DFT results

| Crystal | Space group | System | Theory | Remark | Result |
|---|---|---|---|---|---|
| Al2CTe | I-42d | (101) surface | DFT-r2SCAN | may be polar | specific surface energy 1.18 J m-2 |
| cubic ErCrF6 | Fm-3m, cubic | - | DFT-HSE06 | 4f levels left out | calculated E_g 5.80 eV |